Compound  System  Method  Remark  Effective correlation energy U_eff at charge state -1 [eV]
Ga_As near the Al2O3/As-terminated GaAs(001) interface  3.4 Å into the GaAs from interface 2, the lower As-terminated (001) face of GaAs against Al2O3, at a site bonded to 4 Ga  HISS  one site in one model; not converged with the cell's size; the same calculation in HSE06 missed its lab check  0.37